Simulation summary

Crystal & Space group & Theory & Result \\
\hline
Sr$_{4}$CaS$_{5}$ & I4/mmm, No. 139 & r2SCAN+rVV10 shifted to the HSE06 gap & photon energy at which the direct absorption coefficient reaches 1 μm⁻¹ 3.92 eV; computed blueshift of the absorption onset from the bandgap 0.51 eV; photon energy at which the direct absorption coefficient reaches 10 μm⁻¹ 4.10 eV; α$_{dir}$(589 nm) 0.00 per μm; theoretical maximum power conversion efficiency of a 0.5 μm thick solar cell from direct absorption 0.1 % \\
MnPd2Au & Fm-3m & r2SCAN meta-GGA & Mn–Pd nearest-neighbor distance 2.73 Å; Pd–Au nearest-neighbor distance 2.73 Å \\
RbAuSiS$_{3}$ & C2/m, No. 12 & r2SCAN+rVV10 & hull distance 15 meV/atom; cohesive energy per atom 4.00 eV atom⁻¹; crystallographic density D$_{x}$ 4.19 g/cm^3; formation energy E$_{f}$ calculated with spin–orbit coupling (SOC) -0.879 eV atom⁻¹ \\
Yb$_{2}$(SeO$_{4}$)$_{3}$ & P2$_{1}$/c, No. 14 & r2SCAN meta-GGA & O 2p electron count per atom (filled states) 4.9; normalized first moment of the occupied O 2p projected density of states about the VBM -2.37 eV \\
Ag$_{3}$Ga$_{6}$Al & P$\bar{3}$m1, No. 164 & r2SCAN meta-GGA & Al 3p electron count per atom (filled states) 1.9; Al 3p-band center vs. E$_{F}$ (occupied states) -5.06 eV \\
Ba$_{5}$Cd$_{2}$Sb$_{4}$O$_{2}$ & C2/m, No. 12 & r2SCAN+rVV10 & K$_{0}$ 44 GPa \\
TmNiGa$_{4}$ & Cmcm, No. 63 & r2SCAN meta-GGA & principal EFG component V$_{zz}$ at the Ni site -1.70 ×10²¹ V/m²; η$_{Q}$(Ni) 0.44; magnitude of C$_{Q}$(Ni) 6.65 MHz; position of the highest-frequency peak in the nickel NQR spectrum 3.43 MHz \\
FeAgZn$_{2}$ & R$\bar{3}$m, No. 166 & r2SCAN meta-GGA & hyperbolic window width 0.00 eV; mean ε2 over 800–2500 nm (interband only, no Drude term) 61 \\
Rb$_{2}$MnPo$_{2}$S$_{6}$ & P6$_{3}$/mcm, No. 193 & r2SCAN+rVV10 & hull distance 1 meV/atom; cohesive energy per atom 3.30 eV atom⁻¹; crystallographic density D$_{x}$ 4.48 g/cm^3; formation energy E$_{f}$ calculated with spin–orbit coupling (SOC) -0.637 eV atom⁻¹ \\
TaNb6Rh & Amm2 & r2SCAN meta-GGA & cell volume per atom 17 Å3/atom \\
Ac$_{3}$Cu$_{2}$MnO$_{9}$ & P$\bar{3}$m1, No. 164 & HSE06 hybrid DFT & computed bandgap energy 1.0 eV \\
La4ScAg5 & P4/mmm & r2SCAN meta-GGA & Ag 4d electron count per atom (filled states) 9.7; Ag 4d-band center vs. E$_{F}$ (occupied states) -5.10 eV \\
LaRuSn2 & Cmcm & r2SCAN meta-GGA & unscreened Drude plasma energy 4.04 eV; minimum principal-axis bare plasma energy ħω_p,min 2.66 eV; lowest plasmon excitation energy 13.43 eV; percentage of solar radiation absorbed by an opaque slab 47 %; light transmittance τ$_{v}$ of a 10 nm layer 38 %; hyperbolic window width 0.00 eV \\
Mg$_{4}$Pt$_{3}$Zn & I4/mmm, No. 139 & r2SCAN meta-GGA & Re(ε) at 633 nm -15; imaginary part of the dielectric function at 633 nm 13 \\
CaRh4In8 & I4/mmm & r2SCAN meta-GGA & K$_{0}$ 109 GPa \\
Ba5Re3O15(NO3) & P63cm & r2SCAN meta-GGA & electron effective mass 15.00 mₑ \\